With HSE06 on r²SCAN geometries, we obtain for an O atom (bonded to 1 Ga and 2 Zn; to 1 In, 1 Ga and 2 Zn without the defect; 3.16 Å from the defect) at interstitial H (charge +1; as a hydroxyl; nearest metals Zn at 2.3 Å, Ga at 2.5 Å, Zn at 2.6 Å, Ga at 2.7 Å and Zn at 3.4 Å) in non-crystalline InGaZnO4 (remark: such values missed their lab check; a learned potential made the glass; the sign means little, as η is near 1) a quadrupole coupling C_Q of ¹⁷O of -3.68 MHz.

With HSE06 on r²SCAN geometries, we obtain for an O atom (bonded to 2 In, 1 Ga and 1 Zn; 3.74 Å from the defect) at interstitial H (charge +1; as a hydroxyl; nearest metals Ga at 2.4 Å, Zn at 2.5 Å, In at 2.5 Å, Zn at 2.7 Å and In at 2.7 Å) in non-crystalline In–Ga–Zn oxide with [In]:[Ga]:[Zn] = 4:2:3 (remark: such values missed their lab check; a learned potential made the glass; the sign means little, as η is near 1) a quadrupole coupling C_Q of ¹⁷O of -2.30 MHz.

Calculations on an O atom (bonded to 3 In and 1 Ga; 3.35 Å from the defect) at an O vacancy (charge 0; the missing O was bonded to 3 In and 1 Zn; nearest metals In at 1.9 Å, In at 2.0 Å, In at 2.4 Å, Zn at 2.7 Å and Ga at 3.6 Å) in non-crystalline In–Ga–Zn oxide with [In]:[Ga]:[Zn] = 4:1:1 with r2SCAN (remark: such values missed their lab check; a learned potential made the glass; it may ionize in a larger cell) yield a quadrupole coupling C_Q of ¹⁷O of -3.22 MHz and a field-gradient asymmetry η of 0.70.

Calculations on an O atom (bonded to 2 In and 2 Ga at 1.84 to 2.59 Å) in a-In-Ga-O (cation ratio In:Ga = 2:1) (melt-quench model no. 2, without defects) with HSE06 on r²SCAN geometries (remark: such values missed their lab check; a learned potential made the glass) yield a quadrupole coupling C_Q of ¹⁷O of 4.14 MHz.

With HSE06 on r²SCAN geometries, we obtain for an O atom (bonded to 2 In, 1 Ga and 1 Zn; 3.18 Å from the defect) at interstitial H (charge -1; as a hydroxyl; nearest metals Ga at 2.3 Å, Zn at 2.4 Å, Zn at 2.7 Å, Zn at 2.8 Å and In at 3.0 Å) in amorphous In-Ga-Zn oxide (In:Ga:Zn = 1:3:6) (remark: such values missed their lab check; a learned potential made the glass; metals trap two of the electrons, and in HSE06 such forms are almost never as stable as charge +1) a quadrupole coupling C_Q of ¹⁷O of -2.71 MHz.

Calculations on an O atom (bonded to 1 Ga and 3 Zn; 3.88 Å from the defect) at interstitial H (charge +1; as a hydroxyl; nearest metals Zn at 2.3 Å, Ga at 2.5 Å, Zn at 2.5 Å, In at 2.6 Å and Zn at 2.9 Å) in non-crystalline In–Ga–Zn oxide with [In]:[Ga]:[Zn] = 1:1:4 with HSE06 on r²SCAN geometries (remark: such values missed their lab check; a learned potential made the glass; includes a lasting rearrangement of the glass) yield a quadrupole coupling C_Q of ¹⁷O of -3.19 MHz.

Calculations on an O atom (bonded to 1 In and 2 Ga at 1.85 to 2.13 Å) (the highest in coupling of 3 such) in a-In-Ga-O (cation ratio In:Ga = 1:5) (melt-quench model no. 2, without defects) with r²SCAN with semicore states (remark: such values missed their lab check; a learned potential made the glass) yield a quadrupole coupling C_Q of ¹⁷O of 5.86 MHz.

With HSE06 on r²SCAN geometries, we obtain for an O atom (bonded to 4 Ga; 2.50 Å from the defect) at interstitial H (charge +1; as a hydroxyl; nearest metals Ga at 2.4 Å, Ga at 2.6 Å, In at 2.6 Å, Ga at 2.8 Å and Ga at 2.9 Å) in non-crystalline In–Ga–Zn oxide with [In]:[Ga]:[Zn] = 1:4:1 (remark: such values missed their lab check; a learned potential made the glass; includes a lasting rearrangement of the glass; the sign means little, as η is near 1) a quadrupole coupling C_Q of ¹⁷O of -3.49 MHz.

Calculations on an O atom (bonded to 3 Ga; 3.28 Å from the defect) at an O vacancy holding one H (charge -1; as H on metal; the missing O was bonded to 3 Ga; nearest metals Ga at 1.9 Å, Ga at 1.9 Å, Ga at 2.3 Å, Zn at 3.2 Å and Ga at 3.3 Å) in a-Ga-Zn-O (cation ratio Ga:Zn = 2:1) with HSE06 on r²SCAN geometries (remark: such values missed their lab check; a learned potential made the glass; metals trap two of the electrons, and in HSE06 such forms are almost never as stable as charge +1) yield a quadrupole coupling C_Q of ¹⁷O of 4.50 MHz.

Calculations on an O atom (bonded to 3 In and 1 Ga; 2.85 Å from the defect) at an O vacancy (charge +2; the missing O was bonded to 1 In, 2 Ga and 1 Zn; nearest metals Ga at 2.4 Å, Zn at 2.5 Å, In at 2.5 Å, Ga at 2.8 Å and Ga at 3.6 Å) in non-crystalline In–Ga–Zn oxide with [In]:[Ga]:[Zn] = 1:2:1 with HSE06 on r²SCAN geometries (remark: such values missed their lab check; a learned potential made the glass) yield a quadrupole coupling C_Q of ¹⁷O of -3.04 MHz.

Calculations on an O atom (bonded to 2 In and 1 Ga; 2.72 Å from the defect) at an O vacancy holding one H (charge -1; as H on metal; the missing O was bonded to 2 Ga and 1 Zn; nearest metals Ga at 1.7 Å, Ga at 1.9 Å, Zn at 2.4 Å, Ga at 2.6 Å and Ga at 3.7 Å) in non-crystalline In–Ga–Zn oxide with [In]:[Ga]:[Zn] = 2:1:1 with LAK on r²SCAN geometries (remark: such values missed their lab check; a learned potential made the glass; the structure isn't a minimum in HSE06; metals trap two of the electrons, and in HSE06 such forms are almost never as stable as charge +1) yield a quadrupole coupling C_Q of ¹⁷O of 4.64 MHz.

Calculations on an O atom (bonded to 1 In and 2 Ga; 3.06 Å from the defect) at an O vacancy holding two H (charge +2; as one H on metal and a hydroxyl; the missing O was bonded to 2 In, 1 Ga and 1 Zn; nearest metals Ga at 1.9 Å, Zn at 2.4 Å, In at 2.7 Å, In at 3.0 Å and In at 3.7 Å) in non-crystalline In–Ga–Zn oxide with [In]:[Ga]:[Zn] = 3:2:1 with r2SCAN (remark: such values missed their lab check; a learned potential made the glass; the sign means little, as η is near 1) yield a quadrupole coupling C_Q of ¹⁷O of 4.78 MHz and a field-gradient asymmetry η of 0.91.

With r2SCAN, we obtain for an O atom (bonded to 2 Ga and 1 Zn; 3.68 Å from the defect) at interstitial H (charge -1; as H on metal; nearest metals Ga at 1.6 Å, In at 2.5 Å, Zn at 3.3 Å, Zn at 3.3 Å and In at 3.3 Å) in non-crystalline In–Ga–Zn oxide with [In]:[Ga]:[Zn] = 2:2:1 (remark: such values missed their lab check; a learned potential made the glass; usually not the lowest form at this charge) a quadrupole coupling C_Q of ¹⁷O of 5.19 MHz and a field-gradient asymmetry η of 0.66.

With LAK on r²SCAN geometries, we obtain for an O atom (bonded to 1 In and 3 Ga; to 3 Ga without the defect; 4.00 Å from the defect) at interstitial H (charge -1; as H on metal; nearest metals In at 1.7 Å, Ga at 2.3 Å, In at 3.0 Å, Ga at 3.2 Å and Ga at 3.2 Å) in a-In-Ga-O (cation ratio In:Ga = 3:1) (remark: such values missed their lab check; a learned potential made the glass; the structure isn't a minimum in HSE06; usually not the lowest form at this charge; includes a lasting rearrangement of the glass) a quadrupole coupling C_Q of ¹⁷O of 1.77 MHz.

With HSE06 on r²SCAN geometries, we obtain for an O atom (bonded to 1 Ga and 3 Zn; 3.27 Å from the defect) at an O vacancy (charge 0; the missing O was bonded to 4 Zn; nearest metals Zn at 1.5 Å, Zn at 1.5 Å, Zn at 1.8 Å, Ga at 2.9 Å and Zn at 3.0 Å) in a-Ga-Zn-O (cation ratio Ga:Zn = 1:2) (remark: such values missed their lab check; a learned potential made the glass; the sign means little, as η is near 1) a quadrupole coupling C_Q of ¹⁷O of 3.38 MHz.

With HSE06 on r²SCAN geometries, we obtain for an O atom (bonded to 1 In and 3 Zn; 3.17 Å from the defect) at interstitial H (charge +1; as a hydroxyl; nearest metals Zn at 2.5 Å, In at 2.5 Å, In at 2.7 Å, In at 2.7 Å and In at 2.8 Å) in a-In-Zn-O (cation ratio In:Zn = 1:2) (remark: such values missed their lab check; a learned potential made the glass) a quadrupole coupling C_Q of ¹⁷O of 2.15 MHz.

With LAK on r²SCAN geometries, we obtain for an O atom (bonded to 1 Ga and 2 Zn at 1.84 to 2.02 Å) in amorphous In-Ga-Zn oxide (In:Ga:Zn = 3:1:2) (defect-free, quenched sample 3) (remark: such values missed their lab check; a learned potential made the glass) a quadrupole coupling C_Q of ¹⁷O of -4.29 MHz.

Calculations on an O atom (bonded to 3 In and 1 Zn; 2.91 Å from the defect) at interstitial H (charge -1; as H on metal; nearest metals In at 1.8 Å, In at 2.1 Å, Ga at 2.9 Å, In at 3.6 Å and In at 3.7 Å) in non-crystalline In–Ga–Zn oxide with [In]:[Ga]:[Zn] = 10:1:1 with r2SCAN (remark: such values missed their lab check; a learned potential made the glass; usually not the lowest form at this charge) yield a quadrupole coupling C_Q of ¹⁷O of 1.16 MHz and a field-gradient asymmetry η of 0.35.

With r²SCAN with semicore states, we obtain for an O atom (bonded to 1 In and 2 Zn at 1.83 to 2.04 Å) in amorphous In-Ga-Zn oxide (In:Ga:Zn = 1:1:2) (defect-free, quenched sample 4) (remark: such values missed their lab check; a learned potential made the glass) a quadrupole coupling C_Q of ¹⁷O of 2.91 MHz.

Calculations on an O atom (bonded to 3 In and 1 Ga at 1.98 to 2.25 Å) in non-crystalline In–Ga–Zn oxide with [In]:[Ga]:[Zn] = 3:1:1 (melt-quench model no. 1, without defects) with HSE06 on r²SCAN geometries (remark: such values missed their lab check; a learned potential made the glass) yield a quadrupole coupling C_Q of ¹⁷O of 2.32 MHz.

Calculations on an O atom (bonded to 4 Zn at 1.95 to 2.04 Å) in a-Ga-Zn-O (cation ratio Ga:Zn = 1:5) (melt-quench model no. 1, without defects) with r2SCAN (remark: such values missed their lab check; a learned potential made the glass) yield a quadrupole coupling C_Q of ¹⁷O of 1.90 MHz and a field-gradient asymmetry η of 0.54.

Calculations on an O atom (bonded to 3 Ga; 3.12 Å from the defect) at an O vacancy holding one H (charge -1; as H on metal; the missing O was bonded to 2 Ga and 1 Zn; nearest metals Zn at 1.9 Å, Ga at 2.0 Å, Ga at 2.7 Å, Ga at 3.2 Å and In at 3.4 Å) in non-crystalline In–Ga–Zn oxide with [In]:[Ga]:[Zn] = 1:3:2 with HSE06 on r²SCAN geometries (remark: such values missed their lab check; a learned potential made the glass; metals trap two of the electrons, and in HSE06 such forms are almost never as stable as charge +1) yield a quadrupole coupling C_Q of ¹⁷O of 5.35 MHz.

With r2SCAN, we obtain for an O atom (bonded to 2 In and 1 Zn at 1.92 to 2.12 Å) in amorphous In-Ga-Zn oxide (In:Ga:Zn = 5:1:6) (defect-free, quenched sample 3) (remark: such values missed their lab check; a learned potential made the glass) a quadrupole coupling C_Q of ¹⁷O of -5.56 MHz and a field-gradient asymmetry η of 0.67.

With r²SCAN with semicore states, we obtain for an O atom (bonded to 1 In and 2 Zn at 1.94 to 2.10 Å) in a-In-Zn-O (cation ratio In:Zn = 2:1) (melt-quench model no. 1, without defects) (remark: such values missed their lab check; a learned potential made the glass) a quadrupole coupling C_Q of ¹⁷O of 4.26 MHz.